DFT results

Formula	System	Functional	Remark	Result
CHCHCCH* dissociation to CHCHCC* + H* on the CoSi2(110) surface exposing both Co and Si	-	RPBE//rev-vdW-DF2	-	activation barrier from the adsorbed reactant 1.82 eV
amorphous In-Ga-O with In:Ga = 1:1	O atom (bonded to 2 In and 1 Ga; 2.87 Å from the defect) at an O vacancy holding two H (charge 0; as two H on metals; the missing O was bonded to 2 In and 1 Ga; nearest metals Ga at 1.9 Å, In at 2.1 Å, In at 2.2 Å, Ga at 3.6 Å and In at 3.7 Å)	LAK on r2SCAN geometries	such values missed their lab check; a learned potential made the glass	quadrupole coupling C_Q of ¹⁷O 4.90 MHz
gas-phase reaction Al(CH3CH(CH3)O)(CH3)2 + Si(OH)2(OSiH3)2 → Al(OSi(OH)(OSiH3)2)(CH3CH(CH3)O)(CH3) + CH4	second reactant: a molecular model of a geminal silanol; surface modeled: silica	transition-state theory with Eckart tunneling on PW6B95-D3(BJ)//ωB97X-D3(BJ)	not checked against measurements; overstated, as the saddle lies below the reactants	log10 of the rate constant in cm³ molecule⁻¹ s⁻¹ (100 °C, high-pressure limit) -12.7; log10 of the rate constant in cm³ molecule⁻¹ s⁻¹ (200 °C, high-pressure limit) -13.9; log10 of the rate constant in cm³ molecule⁻¹ s⁻¹ (300 °C, high-pressure limit) -14.7; log10 of the rate constant in cm³ molecule⁻¹ s⁻¹ (400 °C, high-pressure limit) -15.1
an isolated pair of neutral Cu and W atoms	lowest electronic state found, classical scattering by the repulsive part of the potential, by centre-of-mass energy	scalar-relativistic PBE0	not checked against measurements	momentum-transfer cross section (at 100 eV) 4.17 Å²; momentum-transfer cross section (at 300 eV) 2.71 Å²; momentum-transfer cross section (at 1000 eV) 1.58 Å²; momentum-transfer cross section (at 3000 eV) 0.894 Å²